Simulation summary

We ran RPBE on Sn diffusion along the coincidence interface of Cu(111) with β-Si3N4(0001) (matched at 9:1 surface cells, rotated by 0°, Si3N4 strained by -0.3% and -0.3%) (remark: the same calculation in r2SCAN missed its lab check; an idealized interface) and found that its relative energy of substitutional Sn, referenced to the most stable Sn state there is 0.00 eV, its substitutional tin–copper vacancy pair energy relative to the most stable tin state there is 0.21 eV and its energy of the Sn interstitial/interstitialcy relative to the lowest-energy Sn configuration there is 0.40 eV.
When in-plane Sn diffusion along the coincidence interface between Rh(111) and Si-terminated 3C-SiC(111) (4:3 lattice match, 30° rotation, strains of 0.7% and 0.7% in SiC) is calculated with RPBE (remark: the same calculation in r2SCAN missed its lab check; an idealized interface), the relative energy of substitutional Sn, referenced to the most stable Sn state there is 0.00 eV and the substitutional tin–rhodium vacancy pair energy relative to the most stable tin state there is 1.12 eV.